Computed values

Formula  Space group  Case  Theory  Remark  Result  experiment
AuTlBr₄  C2/m, #12  2D form, 2-layer-thick film  HISS+SOC  -  calculated Eg^dir 2.225 eV  -
Y3Pd2Sn3  P-62m  -  vdW-DF2  -  electronic DOS in a window of about ±0.2 eV centered on the Fermi energy 0.545 states/eV per atom  -
Ba2TaS2Se2  I4/mmm  (100) surface, 4.8 Å film  HSE06 hybrid DFT  doubtful: it includes the strain energy of another functional's geometry  surface energy γ 0.5 J m⁻²  -
CaZrN₂  Imma, #74  -  r2SCAN-L  doubtful: it includes the strain energy of another functional's geometry  ΔEf -1.6 eV per atom  -
Mn₂ZnAl  P4/mmm, #123  -  DFT (PBEsol)  -  calculated band-gap energy 0.0 eV  -
SrMg₅  P6/mmm, #191  -  v2-sregTM  -  electronic DOS in a window of about ±0.4 eV centered on the Fermi energy 0.584 states/eV per atom  -
fergusonite LaNbO4  C2/c  (110) surface, 9.8 Å film  HSE06 hybrid DFT  -  surface energy γ 1.0 J m⁻²  -
ScCuSSe  C2/m  (100) surface, 18.6 Å film  vdW-DF3-opt1  -  ionization potential (IP) 4.9 eV  -
NbIr  Pmma  Au substituting for Nb (site 2 of 2), 1 in 12  HSEsol  -  electronic DOS in a window of about ±0.4 eV centered on the Fermi energy 0.551 states/eV per atom  -
BaZn₃P₃  Pm3̄n, #223  substitutional In impurity at the Zn site (In_{Zn}), sublattice concentration 1/12  DFT-LDA  doubtful: it includes the strain energy of another functional's geometry  substitutional energy 0.4 eV  -
Hg₆TeSSe₄  Cm, #8  -  SOGGA  -  θD^el 142.7 K  -
Mg₂Cr₂O₇  -  thin (110)-oriented layer, ≈15-Å-thick layer with the outermost O substituted by S, indices in the ordered crystal's lattice basis  DFT (PBEsol)  -  EA 5.5 eV  -
MoRu₄Al₃ (100)  I4/mmm, #139  d_slab = 10.6 Å  r2SCAN meta-GGA  -  mean nearest-neighbour (NN) spacing 2.558 Å; film thickness measured between the outermost atomic centers 8.623 Å; minimum nearest-neighbour distance 2.512 Å  -
SrCa₂O₃  P3̄m1, #164  substitutional In impurity at the Ca site (In_{Ca}), sublattice concentration 1/8  DFT (PBEsol)  doubtful  net μ_spin per cell 0.124 Bohr magnetons; maximum local spin moment 0.041 Bohr magnetons  -
SrAl4O7  C2/c  -  BEEF-vdW  -  calculated maximum gap around the Fermi energy 4.096 eV; calculated electronic gap between occupied and empty levels 4.096 eV  SrAl4O7 (C2/c): optical gap 5.11 eV (powder, doped with 15% Dy3+, combustion synthesis, UV absorption)
Sr2In2Al  C2/m  (100) surface, 10.4 Å film  DFT (PBEsol)  -  electronic DOS in a window of about ±0.2 eV centered on the Fermi energy 0.902 states/eV per atom  -